First-principles data

| formula | symmetry | system | functional | electronic density of states near the Fermi level (within about 0.4 eV) [states/eV per atom] |
|---|---|---|---|---|
| MgYPd4SnPb | C2/m | P = 5 GPa | DFT (r2SCAN) | 0.393 |
| yttrium tin silicide Y4Sn3Si5 | C2 | - | DFT (LDA) | 0.417 |